First-principles data

Within r²SCAN, Mn_Ti at the coincidence-site interface between C54 TiSi2(001) and bcc-Ta(110) (area per solute atom 1.18 nm², surface unit cell ratio 6:15, rotation angle 10.7°, Ta strain 1.6% and 0.2%, axis convention a < b < c) (remark: not checked against measurements; an idealized interface, with no sites tried inside the Ta; the conductor would break within itself first) is found to have a free surface segregation energy, substitutional bulk TiSi2 reference, solute at the Ta fracture surface, negative for binding of 0.15 eV.